According to derived from VASP (r2SCAN), and from the RPA on the lowest face (on RPBE's orbitals, with r2SCAN's relaxation), cubic SrTiO3 (space group Pm-3m) has a Griffith fracture toughness (RPA) of 0.87 MPa √m.
According to derived from our DFT code (r2SCAN), and from the RPA on the lowest face (on RPBE's orbitals, with r2SCAN's relaxation), Al2CS (space group Pmc21) has a Griffith fracture toughness (RPA) of 0.51 MPa √m.